First-principles data

When initially bare α-quartz SiO2(0001), closed by siloxane bridges, after replacing 1.4 O per nm² by S (1.44 nm² supercell) is calculated with RPBE//r2SCAN+rVV10, the shift of the vacuum level from the unmodified surface (against the potential deep in the slab) is -0.03 eV. We ran r2SCAN+rVV10 on initially adsorbate-free Si(111)-(2×2) with adatoms and rest atoms, bearing 2.0 adsorbed HCl per nm² (1.53 nm² supercell) (remark: a rebuilt layer, which a real surface needn't reach; this method missed its lab check on level shifts) and found that its shift of the vacuum level from the unmodified surface (against the potential deep in the slab) is 0.20 eV.